Simulation summary

Formula, Space group, System, Theory, Remark, Result
ZnO, -, "Zn monovacancy (V_Zn), charge 0, spin 1, about Cs symmetry, nucleus: O with 4 Zn at 1.95 to 1.99 Å, 3.02 Å from the atom with the most spin, mean of 2 alike", hybrid DFT (HSE06), -, ¹⁷O A-tensor eigenvalue of smallest magnitude 0.99 MHz; intermediate-magnitude principal value of the ¹⁷O hyperfine tensor 1.04 MHz; ¹⁷O principal hyperfine coupling constant (largest in magnitude) -8.10 MHz; core spin-polarisation contribution to A_iso(¹⁷O) 2.54 MHz
clean tungsten (110) surface, -, "MoO2Cl2 adsorbed on a full inhibitor layer of butanethiol (bound by BuSH → C4H9* + S* + ½ H2; 2.7 per nm²), less one molecule per cell,, simulation cell cross-section 1.48 nm²", r2SCAN+rVV10, -, "shortest distance from the molecule's O to the surface's W 2.05 Å; shortest distance from the molecule's Mo to the surface's W 2.58 Å; z(Mo, precursor) − z(top heavy atom, undisturbed layer) -2.1 Å; Bader charge of the adsorbate -1.57 e"
oxygen vacancy near the HfO2/Si(001) interface, -, "1.1 Å into the amorphous HfO2 from interface 1, the upper (001) face of Si against HfO2, total charge +1, reaction: H in the O vacancy → the vacancy + H on a nearby anion", HSE06 + transition-state theory with a kT/h prefactor, one path at one site in one model; the products have a lower arrangement; not checked against measurements, log10 of the ZPE-corrected reverse rate constant in s⁻¹ at 125 °C 0.1; log10 of the ZPE-corrected reverse rate constant in s⁻¹ at 400 °C 5.6
Cd-substituted ZnO in the rocksalt structure (Cd cation-site fraction 50%), -, "fully relaxed Zn24Cd24O48 supercell, one special quasi-random structure", DFT (LDA), not checked against measurements; an electronic state is unsure, a 4.454 Å
reaction Al(CH3CH(CH2)CH3)2(CH3)* → Al(CH3CH(CH2)CH3)2* + CH3* on Al-terminated γ-TiAl(110), -, -, RPBE//rev-vdW-DF2, this method puts whole depositions too far uphill, reaction energy with each species adsorbed separately -0.32 eV
CCN adsorbate on the Al/Sc-terminated Al3Sc(111) facet, -, -, optB88-vdW//rev-vdW-DF2, the same calculation in rev-vdW-DF2 missed its lab check, "E_form (ref. CH4(g), NH3(g), H2(g)) 3.07 eV"
bare Mo(110) versus bare amorphous Al2O3, -, "initial uptake of MoCl5 after the inhibitor aniline (100 Pa; a full layer wherever it stays), partial pressure of the precursor: 10 Pa", transition-state theory on r2SCAN+rVV10 (no better than guessing on published processes), "this method missed its lab check on sticking probabilities; first steps on ideal surfaces, not a film's selectivity; one patch of a glass that a learned potential made; this approach missed its lab check on selectivity; uptake on bare Al2O3 may be too high", log10 of the uptake rate on Mo(110) over that on bare Al2O3 (250 °C) 0.0
bare Ru(0001), -, "reaction [C2H2N3]H* + Ru(EtCp)2 → [C2H2N3]Ru(EtCp)* + EtCpH (Ru(EtCp)2 = bis(ethylcyclopentadienyl)ruthenium) at a full inhibitor layer of 1,2,4-triazole (bound by triazole → C2H3N3*; 3.8 per nm²), less one molecule per cell,, 1.57 nm² cell", r2SCAN+rVV10, an unconfirmed saddle, QTAIM charge of the reacting N atom at the transition state -1.21 e; QTAIM charge of the reacting H atom at the transition state 0.31 e; QTAIM charge of the reacting Ru atom at the transition state 0.90 e; QTAIM charge of the reacting C atom at the transition state -0.17 e
zinc blende SiGe, -, "vacancy-vacancy pair (V_Ge–V_Si), an ordered alloy, charge -3, spin 1/2, about C1 symmetry, nucleus: Si with 3 Ge at 2.41 to 2.51 Å, 5.55 Å from the atom with the most spin", hybrid DFT (HSE06), sensitive to the k-mesh, ∫(ρ↑ − ρ↓) dV over the atom's Voronoi cell -0.026 electrons; atomic s spin population ρ_s (PAW sphere) -0.006 electrons; p-orbital spin population in the atom's PAW sphere -0.007 electrons; integrated d spin density inside the atomic PAW sphere 0.001 electrons
ZrHfO4, Pc, "O monovacancy (V_O), alloy with ordered site occupancies, energetically preferred defect structure taken separately for each charge", hybrid DFT (HSE06), not checked against measurements, "relaxation volume ΔV_rel of the 0 charge state -1.9 Å³; strain derivative of the formation energy in charge state 0 under tensile biaxial strain in the (001) plane 11 meV/%; formation energy change per unit tensile strain under [100] uniaxial stress, defect charge 0 10 meV/%"
a-InGaZnO4, -, "In atom (bonded to 5 O; 3.88 Å from the defect) at an O vacancy (charge +2; the missing O was bonded to 2 Ga and 1 Zn; nearest metals Zn at 1.8 Å, Ga at 2.2 Å, Ga at 2.3 Å, Zn at 2.9 Å and Zn at 3.4 Å)", HSE06 on r2SCAN geometries, "such values missed their lab check, which had only other elements; a learned potential made the glass", indium-115 quadrupolar coupling C_Q -161 MHz
interstitial O in amorphous In-Ga-Zn oxide (In:Ga:Zn = 3:1:2), -, "charge 0, as a peroxide ion, with O bonded to Ga at 1.86 Å, In at 2.27 Å, and O bonded to Zn at 2.02 Å, In at 2.32 Å", DFT (r2SCAN), a learned potential made the glass, d(O–O) 1.487 Å; highest harmonic wavenumber of the defect with the host atoms frozen 866 1/cm; mean Bader charge on those oxygen atoms -0.72 e